Simulation summary

PBEsol0+SOC gives Al₆P₂AsSb₃ (space group P3m1, No. 156) a calculated largest energy gap near the Fermi level of 1.269 eV and a calculated energy gap between occupied and unoccupied states of 1.269 eV.
HSE12s predicts that ZrRhGa (space group P-62m, No. 189) has an electronic density of states near the Fermi level (within about 0.2 eV) of 0.495 states/eV per atom.
r2SCAN meta-GGA gives Na₅GaGe₂ (space group P2₁/m, No. 11) a formation energy from the elements of -0.2 eV per atom.
DFT (PBEsol) gives CsZnInP₂(010) (space group C2/m, No. 12) (6.2 Å thick film) (remark: doubtful: the gap is so narrow that the bands may be crossed or inverted) a calculated VBM–CBM gap of 0.0 eV.